Simulation summary

crystal  system  theory  remark  θ_tilt of the chains (vs surface normal) [°]
hydrogen-terminated germanium (111) surface with a single hydrogen atom on every outermost germanium atom  ordered monolayer of the alkyne C12H5F17 (Ge-H* + R-C≡CH → Ge-CH=CHR*, R = 1H,1H,2H,2H-perfluorodecyl), molecules packed at 2.41 per nm², 1 to a cell  rev-vdW-DF2  this kind of calculation missed its lab check; such tilts were far too large  54
bare rutile TiO2(110)  ordered monolayer of the carboxylic acid C12H24O2 (R-COOH → RCOO* + H*, R = undecyl, H* on a surface anion), 2.61 molecules per nm², 1 per cell  rev-vdW-DF2  this kind of calculation missed its lab check; sensitive to the slab's thickness; such tilts were far too large  64